With HSE06 hybrid DFT, we obtain for Cu2ZnSiSe4 (space group Pmn21) (at 0.5 GPa) an onset of strong absorption (10 per μm) of 3.250 eV, a reflectance at 589 nm of 24.55 %, a refractive index at 589 nm of 2.963, an extinction coefficient at 589 nm of 0.057, a refractive index at 193 nm of 2.643 and an extinction coefficient at 193 nm of 1.559.

With MACE-MPA-0 (machine-learned potential), we obtain for Ru$_{3}$Co$_{5}$ (space group Pmm2, no. 25) a bulk modulus of 227 GPa.

With r2SCAN meta-GGA, we obtain for zincblende SnGe a density of 5.525 g/cm³, a mean distance to the nearest neighbour of 2.653 Å, a lattice constant a of 6.127 Å and a shortest distance from Sn to another atom of 2.653 Å.

With HSE06 hybrid DFT, we obtain for Sr₃Zn₃SeTeS₄ (space group C2, No. 5) a volume of 25 Å³ per atom.

Calculations on FeHf$_{2}$Ga$_{2}$ (space group P4/mbm, no. 127) with r2SCAN meta-GGA yield a volume of 17 Å³ per atom.

With DFT (PBEsol), we obtain for Ni$_{4}$FeGa$_{5}$ (space group P4/mmm, no. 123) (constrained to the Ru$_{4}$FeGa$_{5}$ lattice) a density of states within about 0.2 eV of the Fermi level of 0.559 states/eV per atom.

With r2SCAN meta-GGA, we obtain for Ag$_{2}$HgGeS$_{2}$Te$_{2}$ (space group C2, no. 5) a volume of 27 Å³ per atom.

Calculations on K$_{3}$AlF$_{6}$ (space group I4/mmm, no. 139) with evGW0@PBEsol yield a calculated smallest direct gap of 10.06 eV.